optB88-vdW run on BaAgGa3 (I4mm), +0.8% biaxial strain in the (001) plane finished: volume = 24 Å³/atom
PBEsol run on Au2 Ca1 Ge2 (I4/mmm), keeping the CaPd2Ge2 lattice finished: resistivity from phonons at 300 K (in the basal plane) = 19.76 μΩ cm, resistivity from phonons at 300 K (along c) = 10.76 μΩ cm, electron-phonon coupling constant λ = 0.448, electrons' mean free path at 300 K = 9.488 nm